Compound; System; Functional; Remark; Result
α-cristobalite SiO2(101) with 4.9 single silanols per nm²; "reaction O-SbI2* + H2O → O-SbI(OH)* + HI (co-reactant's ligand exchange; following O-H* + SbI3 → O-SbI2* + HI; the grafted Sb is bonded to one O of the surface), 1.63 nm² cell"; ωB97M-V//r2SCAN+rVV10; not checked against measurements; "ΔE_ads before reaction (negative if bound) -0.67 eV; E_rxn (separated products vs. separated reactants) 0.61 eV; reaction energy from separated reactants to adsorbed products, before desorption 0.36 eV; energy required to desorb the gaseous product 0.25 eV"
otherwise H-covered Si(110); reaction Si3H8(g) → SiH(SiH3)2* + H* (dissociative adsorption) at two top atoms that face each other across a trough (bare Si and bare Si), 1.25 nm² cell; RPBE//r2SCAN+rVV10; not checked against measurements; "ΔE_ads before reaction (negative if bound) 0.40 eV; product energy referenced to the separated reactants -1.70 eV"
germanium (100) surface in the 2×1 reconstruction with one hydrogen atom at each end of every dimer; etch step (*Ge)2(*GeH)Ge(CH3) + H2O(g) → (*Ge)2Ge(CH3)(OH) + *GeH2 (H2O breaking the Ge-Ge dimer bond), simulation box with 1.28 nm² in-plane area; RPBE//r2SCAN+rVV10; not checked against measurements; "energy of adsorption before reaction (negative = favourable) 0.04 eV; relative energy of the product (separated reactants = 0) 0.67 eV"